the gas-phase dissociative electron attachment e⁻ + WOCl4(AsH3) → WOCl3(AsH3) + Cl⁻
functional: CCSD(T)//ωB97X-D3(BJ)
remark: not checked against measurements; some of this molecule's thresholds have a large triples correction
thermochemical threshold energy at 0 K: -1.03 eV

tetragonal strontium titanium oxide, Au at the Ti position, charge 0, spin 1/2, about C1 symmetry, nucleus: Sr with 12 O at 2.62 to 2.97 Å, 3.38 Å from the atom with the most spin
functional: DD-PBE0 on HSE06 geometries
remark: this charge is never the stable one; some of the distortion may be the host's own
quadrupole coupling eQVzz/h of ⁸⁷Sr: 9.40 MHz
net spin on the atom (in its Voronoi cell): -0.001 electrons

amorphous Ga-Zn oxide (Ga:Zn = 2:1), O atom (neighbours Ga at 1.83 Å (which has 4 O), Zn at 1.89 Å (4 O), Zn at 1.90 Å (4 O); 2.83 Å from the defect) at an O vacancy holding one H (charge +1; as H on metal; the missing O was bonded to 2 Ga and 1 Zn; nearest metals Ga at 1.7 Å, Zn at 3.0 Å, Ga at 3.0 Å, Ga at 3.2 Å and Ga at 3.5 Å)
functional: r2SCAN
remark: not checked against measurements; a learned potential made the glass; includes a lasting rearrangement of the glass; without the cell's charged background, about 0.2 eV higher per unit of positive charge; with the core hole its sign may differ
initial-state O 1s binding-energy shift (relative to its element's mean in the defect-free film): -0.24 eV
initial-state O 1s binding-energy shift (relative to the same atom without the defect): 0.73 eV

α-cristobalite SiO2(101) with 4.9 single silanols per nm², etch step (*O)SiF(CH3)2 + H2O(g) → *OH + SiF(CH3)2(OH)(g) (H2O breaking the last Si-O back bond), 1.63 nm² cell
functional: r2SCAN+rVV10
zero-point correction to the activation barrier (from the adsorbed state): -0.03 eV
zero-point correction to the transition-state energy (relative to the separated reactants): 0.06 eV
zero-point correction to the adsorption energy before reaction: 0.09 eV
zero-point correction to the reaction energy (from the separated reactants to the separated products): 0.03 eV